DFT results

Within HSE06, hexagonal Cu1 La1 Pb1 (space group P63/mmc) is found to have a calculated band gap of 0.0 eV.
Within HSE06, tetragonal In1 N1 Ru1 Sr2 (space group P4/mmm) is found to have a calculated band gap of 0.0 eV.
Within HSE06, monoclinic Cr1 H6 K1 Na2 (space group P21/c) is found to have a calculated band gap of 4.1 eV.
Within r²SCAN, monoclinic Ge2 S1 Sc6 Te3 (space group C2/m) is found to have a calculated band gap of 0.0 eV.
monoclinic In3 Se6 Sm2 Tm1 (space group C2/m) was studied in HSE06 (remark: 4f levels left out), where its calculated band gap equals 1.1 eV.
Within HSE06, cubic Ac1 F6 In1 (space group Fm-3m) is found to have a calculated band gap of 7.7 eV.
monoclinic Hg1 In4 Se1 Te2 (space group P2/m) was studied in HSE06, where its calculated band gap equals 0.0 eV.
Within HSE06, Tl2U3MoO12 (space group C2/m) is found to have a calculated band gap of 1.1 eV.
Within HSE06, trigonal Cl6 Er1 Sn1 Tl1 (space group P312) (remark: 4f levels left out) is found to have a calculated band gap of 4.5 eV.
rhombohedral Hf1 Mg1 N2 (space group R-3m) was studied in HSE06, where its calculated band gap equals 2.2 eV.
CsAgCo2Cl8 (space group P1) was studied in HSE06, where its calculated band gap equals 1.7 eV.
monoclinic Ge5 Si2 Sr4 (space group P2/m) was studied in r²SCAN, where its calculated band gap equals 0.0 eV.
Within r²SCAN, La2TeO5 (space group P21/c) is found to have a calculated band gap of 3.1 eV.
monoclinic As1 Cu1 O4 (space group C2/m) was studied in HSE06, where its calculated band gap equals 2.1 eV.
Within HSE06, Na7Al2Sb5 (space group P21/m) is found to have a calculated band gap of 0.8 eV.
Within r²SCAN, BaY3F11 (space group P-1) is found to have a calculated band gap of 8.0 eV.